InGaScAl<sub>3</sub>N<sub>6</sub> [No. 8] by PET-OMat-S (machine-learned potential) (remark: doubtful: the cell and its end members may not have kept one structure) → formation energy referenced to the Cm phases of InGaAl<sub>4</sub>N<sub>6</sub> and InGaSc<sub>4</sub>N<sub>6</sub> 17.36 meV/atom